Simulation summary

r²SCAN with HSE06 band edges predicts that P(Zr) in tetragonal ZrO2 (μi = μi(pure element) for every species) (remark: not checked against measurements) has a defect formation energy with EF halfway between the VBM and CBM of 4.78 eV and a q minimizing the formation energy E_f(q) at EF = Eg/2 above the VBM of 1 e.

r²SCAN with HSE06 band edges gives P(N) in alpha-Si3N4 (at the 6c position, 3 × Si at ⟨d⟩ = 1.73 Å, Δμ = 0 for every species exchanged, relative to its elemental phase) (remark: not converged with the cell's size; not checked against measurements) a defect formation energy with EF halfway between the VBM and CBM of 4.96 eV and a q minimizing the formation energy E_f(q) at EF = Eg/2 above the VBM of 0.00 e.

HSE gives Br(N) in h-BN in P6_3/mmc, hexagonal (μi = μi(pure element) for every species) (remark: not checked against measurements) a defect formation energy with EF halfway between the VBM and CBM of 8.96 eV, a q minimizing the formation energy E_f(q) at EF = Eg/2 above the VBM of 0.00 e, a defect formation energy ΔHD,q (q = +2, EF = EV) of 4.58 eV, a defect formation energy ΔHD,q (q = +1, EF = EV) of 6.63 eV, a defect formation energy ΔHD,q (q = 0, EF = EV) of 8.96 eV and a defect formation energy ΔHD,q (q = -2, EF = EV) of 18.69 eV.

r²SCAN+rVV10 with HSE06 band edges gives Si on As's site in monoclinic As2Se3 in P21/c (on the 4e site with 3 Se neighbours at a mean 2.42 Å, with the pure elements as reservoirs) (remark: not checked against measurements) a defect formation energy with EF halfway between the VBM and CBM of 0.23 eV and a q minimizing the formation energy E_f(q) at EF = Eg/2 above the VBM of 1 e.

rev-vdW-DF2 with HSE06 band edges predicts that C on O's site in WO3 in P21/c (on the 4e site with 2 W neighbours at a mean 1.97 Å, with the pure elements as reservoirs) (remark: a lower state may be missing; an unsure finite-size correction; not checked against measurements) has a defect formation energy with EF halfway between the VBM and CBM of -2.19 eV and a q minimizing the formation energy E_f(q) at EF = Eg/2 above the VBM of 6 e.

HSE gives Ar(i) in 4H-SiC (μi = μi(pure element) for every species) (remark: a lower state may be missing; not checked against measurements) a defect formation energy with EF halfway between the VBM and CBM of 13.69 eV, a q minimizing the formation energy E_f(q) at EF = Eg/2 above the VBM of 1 e, a defect formation energy ΔHD,q (q = +2, EF = EV) of 10.74 eV, a defect formation energy ΔHD,q (q = +1, EF = EV) of 12.12 eV and a defect formation energy ΔHD,q (q = 0, EF = EV) of 13.70 eV.

rev-vdW-DF2 with HSE06 band edges predicts that Mg(Al) in ScAl7N8 in Cm, monoclinic (atomically ordered alloy, substitution at the 2a Wyckoff site, 4 neighbouring N atoms, average site–N distance 1.91 Å, atoms exchanged with the pure elements) (remark: not checked against measurements) has a defect formation energy with EF halfway between the VBM and CBM of 1.58 eV and a q minimizing the formation energy E_f(q) at EF = Eg/2 above the VBM of -1 e.

r²SCAN with HSE06 band edges predicts that Be(Mg) in periclase (MgO) (μi = μi(pure element) for every species) (remark: not checked against measurements) has a defect formation energy with EF halfway between the VBM and CBM of 1.73 eV and a q minimizing the formation energy E_f(q) at EF = Eg/2 above the VBM of 0.00 e.

r²SCAN with HSE06 band edges + a polaron self-interaction correction gives Na(Ge) in tetragonal GeO2 (μi = μi(pure element) for every species) (remark: not checked against measurements) a defect formation energy with EF halfway between the VBM and CBM of 6.30 eV and a q minimizing the formation energy E_f(q) at EF = Eg/2 above the VBM of -2 e.

rev-vdW-DF2 with HSE06 band edges predicts that As(In) in zinc-blende InSb (μi = μi(pure element) for every species) (remark: an unsure finite-size correction; a lower state may be missing; not checked against measurements) has a defect formation energy with EF halfway between the VBM and CBM of 1.12 eV and a q minimizing the formation energy E_f(q) at EF = Eg/2 above the VBM of 1 e.

HSE gives F(As) in zinc-blende BAs (μi = μi(pure element) for every species) (remark: not checked against measurements) a defect formation energy with EF halfway between the VBM and CBM of 1.89 eV, a q minimizing the formation energy E_f(q) at EF = Eg/2 above the VBM of 0.00 e, a defect formation energy ΔHD,q (q = +1, EF = EV) of 1.27 eV, a defect formation energy ΔHD,q (q = 0, EF = EV) of 1.89 eV and a defect formation energy ΔHD,q (q = -1, EF = EV) of 3.11 eV.

rev-vdW-DF2 with HSE06 band edges gives N(F) in rutile MgF2 in P4_2/mnm, tetragonal (μi = μi(pure element) for every species) (remark: not checked against measurements) a defect formation energy with EF halfway between the VBM and CBM of 8.68 eV and a q minimizing the formation energy E_f(q) at EF = Eg/2 above the VBM of 0.00 e.

r²SCAN with HSE06 band edges predicts that La(Ge) in zinc-blende GeSi (μi = μi(pure element) for every species) (remark: not converged with the cell's size; not checked against measurements) has a defect formation energy with EF halfway between the VBM and CBM of 2.35 eV and a q minimizing the formation energy E_f(q) at EF = Eg/2 above the VBM of -1 e.

r²SCAN with HSE06 band edges predicts that Mo(Nb) in ferroelectric LiNbO3 in R3c, rhombohedral (μi = μi(pure element) for every species) (remark: not checked against measurements) has a defect formation energy with EF halfway between the VBM and CBM of 2.17 eV and a q minimizing the formation energy E_f(q) at EF = Eg/2 above the VBM of 1 e.

HSE gives C on Ga's site in zinc-blende GaAs in F-43m (with the pure elements as reservoirs) (remark: not checked against measurements) a defect formation energy with EF halfway between the VBM and CBM of 4.94 eV, a q minimizing the formation energy E_f(q) at EF = Eg/2 above the VBM of 1 e, a defect formation energy ΔHD,q (q = +1, EF = EV) of 4.27 eV and a defect formation energy ΔHD,q (q = 0, EF = EV) of 5.32 eV.

HSE gives La(Ge) in rhombohedral GeTe (μi = μi(pure element) for every species) (remark: a hybrid suits this metal reservoir poorly; not checked against measurements) a defect formation energy with EF halfway between the VBM and CBM of -3.04 eV, a q minimizing the formation energy E_f(q) at EF = Eg/2 above the VBM of 1 e and a defect formation energy ΔHD,q (q = +1, EF = EV) of -3.41 eV.

HSE gives Mg(i) in monoclinic HfO2 in P2_1/c, monoclinic (μi = μi(pure element) for every species) (remark: a lower state may be missing; not checked against measurements) a defect formation energy with EF halfway between the VBM and CBM of -0.09 eV, a q minimizing the formation energy E_f(q) at EF = Eg/2 above the VBM of 2 e, a defect formation energy ΔHD,q (q = +2, EF = EV) of -5.77 eV, a defect formation energy ΔHD,q (q = +1, EF = EV) of -0.62 eV and a defect formation energy ΔHD,q (q = 0, EF = EV) of 4.55 eV.

HSE predicts that Re(W) in 2H-WSe2 (μi = μi(pure element) for every species) (remark: a hybrid suits this metal reservoir poorly; not checked against measurements) has a defect formation energy with EF halfway between the VBM and CBM of 1.21 eV, a q minimizing the formation energy E_f(q) at EF = Eg/2 above the VBM of 1 e, a defect formation energy ΔHD,q (q = +1, EF = EV) of 0.45 eV, a defect formation energy ΔHD,q (q = 0, EF = EV) of 1.47 eV and a defect formation energy ΔHD,q (q = -1, EF = EV) of 2.90 eV.

rev-vdW-DF2 with HSE06 band edges predicts that F(O) in Pb2ZrTiO6 in R3m, rhombohedral (Wyckoff position 9b, coordinated by 1 Ti and 1 Zr at 2.05 Å on average, elemental reservoirs) (remark: not converged with the cell's size; not checked against measurements) has a defect formation energy with EF halfway between the VBM and CBM of -1.15 eV and a q minimizing the formation energy E_f(q) at EF = Eg/2 above the VBM of 1 e.

r²SCAN with HSE06 band edges gives Na(i) in wurtzite ZnO (μi = μi(pure element) for every species) (remark: a lower state may be missing; not checked against measurements) a defect formation energy with EF halfway between the VBM and CBM of -0.14 eV and a q minimizing the formation energy E_f(q) at EF = Eg/2 above the VBM of 1 e.

r²SCAN with HSE06 band edges gives N(i) in HfZrO4 in Cmmm, orthorhombic (μi = μi(pure element) for every species) (remark: a lower state may be missing; not checked against measurements) a defect formation energy with EF halfway between the VBM and CBM of 3.90 eV and a q minimizing the formation energy E_f(q) at EF = Eg/2 above the VBM of -1 e.

HSE predicts that O(P) in zinc-blende BP (μi = μi(pure element) for every species) (remark: not checked against measurements) has a defect formation energy with EF halfway between the VBM and CBM of 1.59 eV, a q minimizing the formation energy E_f(q) at EF = Eg/2 above the VBM of 0.00 e, a defect formation energy ΔHD,q (q = +1, EF = EV) of 0.82 eV, a defect formation energy ΔHD,q (q = 0, EF = EV) of 1.59 eV and a defect formation energy ΔHD,q (q = -1, EF = EV) of 3.41 eV.

rev-vdW-DF2 with HSE06 band edges predicts that H(i) in CuAu-I GaAlAs2 (ordered structure, atoms exchanged with the bulk elements) (remark: a lower state may be missing; not checked against measurements) has a defect formation energy with EF halfway between the VBM and CBM of 1.20 eV and a q minimizing the formation energy E_f(q) at EF = Eg/2 above the VBM of -1 e.

HSE gives Ni(i) in α-Al2O3 in R-3c, rhombohedral (μi = μi(pure element) for every species) (remark: a lower state may be missing; a hybrid suits this metal reservoir poorly; not checked against measurements) a defect formation energy with EF halfway between the VBM and CBM of 4.59 eV, a q minimizing the formation energy E_f(q) at EF = Eg/2 above the VBM of 2 e, a defect formation energy ΔHD,q (q = +3, EF = EV) of -3.99 eV, a defect formation energy ΔHD,q (q = +2, EF = EV) of -3.52 eV, a defect formation energy ΔHD,q (q = +1, EF = EV) of 0.99 eV and a defect formation energy ΔHD,q (q = 0, EF = EV) of 7.17 eV.